Simulation summary

Al2 O5 Si1 (space group I4$_{1}$/amd), temperature: 600, mass of: Al, mass: 52.0; Boltzmann equation in r2SCAN, with Al's mass set to 52; coherence fraction κ$_{C}$/(κ$_{P}$ + κ$_{C}$) at 600 K from r2SCAN BTE calculations with one element's mass modified 14.92 %; four-phonon contribution to the total scattering rate of heat-carrying phonons at 600 K with one element's mass modified (BTE, r2SCAN) 12.4 %; Λ$_{50}$ at 600 K (phonon BTE, r2SCAN, mass of one element changed) 9.8 nm; κ$_{L}$ along a at 600 K (BTE, r2SCAN, one element's mass modified) 8.66 W/mK; b-axis lattice thermal conductivity at 600 K (BTE, r2SCAN) with the atomic mass of one element changed 8.66 W/mK; phonon thermal conductivity in the c direction at 600 K from the BTE with r2SCAN force constants and one element assigned a different mass 3.72 W/mK